Cd$_2$CaTeO$_6$ (010) surface (Pc, #7) / the study of adsorption in HSE06+D4 (starting from r2SCAN's structures) / H adsorption energy (HSE06+D4) -1.75 eV